Ag(100)/ZnTe(100) junction; r2SCAN+rVV10 (remark: this method failed a lab check: work of separation); work of separation: 0.91 J/m²
Nb$_{3}$Te(100)/HfN(100) junction; r2SCAN+rVV10; work of separation: 2.73 J/m²; shortest distance across: 2.20 Å; contact potential: 1.49 eV